Computed values

## an isolated pair of neutral Cr and Rb atoms, lowest electronic state found, spin-unrestricted
scalar-relativistic LDA results
remark: unlike r2SCAN's
net number of unpaired spins at a separation of 0.35 Å: 1
net number of unpaired spins at a separation of 0.5 Å: 1
net number of unpaired spins at a separation of 1.5 Å: 3
net number of unpaired spins at a separation of 1.6 Å: 3

## polar orthorhombic (Pca21) HfO₂ with Si on 6.25% of the cation sites, (001)-oriented film at -3% epitaxial strain, biaxial, one Hf₃₀Si₂O₆₄ special quasirandom structure, uniform switching through the Pbcm phase, oxygen ions passing through the cation planes
GGA-PBEsol results
remark: the same calculation in r2SCAN+rVV10 missed its lab check; real films switch at far lower fields
intrinsic coercive field from the maximum slope of the switching path, forward: 24.7 MV/cm
intrinsic E_c from the steepest slope of the path (backward): 24.5 MV/cm

## amorphous SiO2 with 4.1 Si-CH3 per nm², C atom (in a molecule with no bond to the surface; bonded to 3 H and C; one of 2 alike) of intact adsorbed Hf(MeCp)2Me(OMe), coverage 0.69 per nm²
PBEsol ΔSCF on r2SCAN+rVV10 geometries results
remark: its lab check passed, but had no case like this; one small patch, and a learned potential made the glass
C 1s BE (vs. E_vac of the adsorbate-free surface, one-point calibration to experiment): 289.59 eV

## reaction Al(C2H5)(hfac)* → Al(hfac)* + C2H5* on Al-terminated θ-CuAl2(001), hfac: hexafluoroacetylacetonate
r2SCAN+rVV10//rev-vdW-DF2 results
remark: the same calculation in rev-vdW-DF2 missed its lab check
E_TS − E_IS, with the adsorbed reactant as initial state: 1.29 eV

## melt-quenched amorphous InGaZnO₄ (quench rate 3 K/ps), H atom (of a hydroxyl; nearest O at 0.991 and 1.74 Å; its O has Zn at 2.02 Å (which has 4 O), Ga at 2.16 Å (5 O), In at 2.32 Å (6 O)) at interstitial H (charge +1; as a hydroxyl; nearest metals Zn at 2.4 Å, Zn at 2.5 Å, In at 2.6 Å, Ga at 2.9 Å and In at 3.0 Å)
HSE06 on r2SCAN geometries results
remark: such values missed their lab check, which had only other elements; a learned potential made the glass; includes a lasting rearrangement of the glass
²H NMR quadrupolar coupling parameter C_Q: 0.219 MHz
η_Q: 0.05

## gas-phase reaction Ir(Me-amd)(cod) + NH3 → Ir(NH2)(cod) + HMe-amd, Me-amd: N,N'-dimethylacetamidinato, cod: 1,5-cyclooctadiene
CCSD(T)//PBE0-D3(BJ) results
remark: not checked against measurements; the saddle lies below the separated products; the reactants first form a complex; the barrier from the reactants' complex may be much higher
enthalpy of activation, ΔH‡, at T = 298 K for a single step, with separated reactants as the zero of enthalpy: -7.8 kJ/mol

## the first transition state in the aqueous cleavage of the Si-O bond of SiF3-OAs(OH)2 (a cluster model of arsenic-doped oxide) by F⁻, 3 further explicit waters, etchant at 1 mol/L, associative path; at this point: Si-F forms
ωB97M-V/SMD//B3LYP-D4 results
WBI(Si–O_leaving): 0.86
central Si atomic charge (IAO): 2.07 e
partial charge on the leaving oxygen from intrinsic atomic orbital analysis: -0.97 e
WBI(Si–F, forming): 0.10

## diamond cubic Si in Fd-3m, Sb on Si's site next to interstitial N, charge +2, atom: Sb with 4 Si at 2.57 to 2.69 Å, part of the defect
r2SCAN ΔSCF results
remark: such values missed their lab check, which had only other elements; one k-point can split like atoms by about 0.3 eV
Sb 3d core-level binding energy shift relative to substitutional Sb on the Si site in charge state +1: 0.24 eV
initial-state component of the Sb 3d XPS chemical shift, referenced to antimony substituting for silicon in the +1 charge state: 0.31 eV
final-state contribution to the Sb 3d core-level shift relative to Sb on the Si site in charge state +1: -0.07 eV

## tetragonal (P42/nmc) phase of Hf₀.₅Zr₀.₅O₂ doped with Yb on 6.25% of cation sites, with 1.56% of the O sites vacant for charge compensation, stress-free, Hf₁₅Zr₁₅Yb₂O₆₃ SQS supercell, one configuration
GGA-PBEsol results
remark: not checked against measurements
one third of the trace of the optical dielectric tensor: 5.32

## gas-phase reaction SiH3(nPr) → SiH2 + C3H8
CCSD(T)//PBE0-D3(BJ) results
reaction enthalpy at 298 K: 218.7 kJ/mol

## Hf₀.₅Zr₀.₅O₂:Gd (Pca2₁, 6.25% cation-site substitution, 1.56% of O sites vacant for charge balance), stress-free, one Hf₁₅Zr₁₅Gd₂O₆₃ SQS, monodomain, 1 = long axis, 3 = polarization direction with fluorite as the nonpolar reference
r2SCAN+rVV10 results
remark: not checked against measurements
d33: -2.7 pm/V
d31: -1.7 pm/V
d32: -2.8 pm/V
d15: -2.4 pm/V
d24: 7.5 pm/V
piezoelectric strain coefficient d33,f of a laterally clamped film, along c: -4.16 pm/V

## Si₀.₅Ge₀.₅(100)-2×1 surface with one chlorine atom bonded to each end of every dimer, reaction Cl* + Si2H6 → H* + SiH2(SiH3)Cl, supercell area of 1.22 nm²
optB88-vdW//r2SCAN+rVV10 results
remark: not checked against measurements; one random arrangement of the alloy
E(adsorbed products) − E(separated reactants): -0.27 eV
overall energy change of reaction from isolated reactants to isolated products: 0.03 eV
energy cost of desorbing the volatile by-product: 0.30 eV

## gas-phase reaction ReF6 + H2O → ReF5(OH) + HF
transition-state theory on ωB97M(2)//PBE0-D3(BJ) results
remark: not checked against measurements; spin-orbit coupling is treated only roughly; the barrier from the reactants' complex may be much higher
log10(k′/s⁻¹), with k′ the pseudo-first-order rate constant at 100 Pa co-reactant and 200 °C: -5.2
log10(k′/s⁻¹), with k′ the pseudo-first-order rate constant at 100 Pa co-reactant and 300 °C: -3.8
log10(k′/s⁻¹), with k′ the pseudo-first-order rate constant at 100 Pa co-reactant and 400 °C: -2.9

## [Zn(C₂H₄NO₂)(H₂O)₄]+ in water, octahedral, singlet, ligand bound by 1 amine N and 1 carboxyl O; ligand, in any protonation state: glycinate
B3LYP-D4/C-PCM with no outer waters results
distance from the Zn center to the coordinated carboxyl oxygen: 2.072 angstrom
Zn–N coordination bond length for the ligand's amine group: 2.111 angstrom
shortest bond distance between zinc and an aqua ligand: 2.142 angstrom
longest Zn–water bond distance: 2.188 angstrom

## V_O + 2 H near the a-HfO₂/a-InGa₃Zn₂O₈ interface, a-HfO₂ side of interface 2, d = 0.1 Å
HISS results
remark: one site in one model; one charge is only metastable; the glass itself may hold the carrier; the passivant doesn't stay bonded at the defect; includes a wider rearrangement of the stack; the same calculation in HSE06 missed its lab check
ε(+4/+3) − E_VBM, a-InGa₃Zn₂O₈: 4.60 eV

## gaseous BCl(OtBu)⁺, singlet, cation of: (tert-butoxo)chloroboron
ωB97X-D3(BJ) results
vibrational zero-point energy: 3.566 eV

## unimolecular decomposition of CF₂BrCF₂Br to 2 CF₂Br in the gas phase, parent molecule: 1,2-dibromotetrafluoroethane
PBE0-D3(BJ)//ωB97X-D3(BJ) results
remark: not checked against measurements
bond dissociation energy D_0: 3.48 eV

## Si nitride Si-N bond cleavage by H₂PO₄⁻ (Si(OH)₃-N(SiH₃)₂ cluster, aqueous phase), plus 3 explicit H2O, etchant conc. 1 M, proceeding associatively
ωB97M-V/SMD//B3LYP-D4 results
remark: this method missed its lab check; the change with temperature is unreliable; ωB97M-V's Si-N barriers are far below those from measured etch rates
activation free energy at 80 °C (largest rise from the reactants or any earlier minimum): 79.2 kJ/mol
decadic logarithm of the Eyring–Polanyi rate per bond in s⁻¹ at 80 °C with etchant at 1 mol dm⁻³: 1.2
activation free energy at 160 °C (largest rise from the reactants or any earlier minimum): 96.5 kJ/mol
decadic logarithm of the Eyring–Polanyi rate per bond in s⁻¹ at 160 °C with etchant at 1 mol dm⁻³: 1.3

## NiAl in Pm-3m, Si migration by the vacancy mechanism, on Al's site, paired with a vacancy of Al, rich limits set by the pure elements or spontaneous vacancies, ignoring other compounds
optB86b-vdW on r2SCAN geometries results
remark: the same calculation in r2SCAN missed its lab check; an upper bound; diffusion in real samples may be far faster
E_a for diffusion, equilibrium c_v, Ni-rich: 2.47 eV
E_a for diffusion, equilibrium c_v, Al-rich: 3.53 eV

## amorphous multicomponent oxide with In, Ga and Zn cations in a mole ratio of 1:2:1, O atom (bonded to 2 In, 1 Ga and 1 Zn at 1.96 to 2.16 Å), no defects, quench #2
HSE06 on r2SCAN geometries results
remark: such values missed their lab check; a learned potential made the glass
oxygen-17 quadrupolar coupling C_Q: 1.82 MHz

## amorphous multicomponent oxide with In, Ga and Zn cations in a mole ratio of 4:1:1, O atom (bonded to 2 In and 1 Ga; 2.97 Å from the defect) at interstitial H (charge -1; as H on metal; nearest metals In at 1.9 Å, Zn at 2.0 Å, In at 2.0 Å, Ga at 3.2 Å and In at 3.5 Å)
r²SCAN results
remark: such values missed their lab check; a learned potential made the glass; usually not the lowest form at this charge
oxygen-17 quadrupolar coupling C_Q: 5.79 MHz
η_Q: 0.38

## gas-phase dissociative electron attachment e⁻ + Al(tBu)3 → Al(tBu)2 + tBu⁻
B2GP-PLYP-D3(BJ)//ωB97X-D3(BJ) results
remark: not checked against measurements
thermodynamic threshold (T = 0 K): 2.93 eV

## non-crystalline In-Zn oxide of metal composition In:Zn = 1:1, O atom (bonded to 4 In; 3.71 Å from the defect) at an O vacancy holding one H (charge +1; as H on metal; the missing O was bonded to 3 In and 1 Zn; nearest metals Zn at 2.0 Å, In at 2.2 Å, In at 2.2 Å, In at 2.7 Å and Zn at 3.3 Å)
r²SCAN results
remark: not checked against measurements; a learned potential made the glass; without the cell's charged background, about 0.2 eV higher per unit of positive charge; with the core hole its sign may differ
initial-state O 1s binding energy relative to the average for oxygen in the defect-free film: -0.05 eV
ΔE_B(O 1s, initial state) with respect to the same site in the defect-free cell: 0.04 eV

## single Cl-for-O substitution in an amorphous oxide with cation composition In:Ga:Zn = 5:1:6, parent site O, CN = 3: Ga (1.82 Å), In (2.13 Å), In (2.19 Å)
HSE results
remark: a learned potential made the glass; not checked against measurements; one site in one model; in a larger cell the conduction band may take its electrons
(+1/−1) transition level below the conduction band: -1.51 eV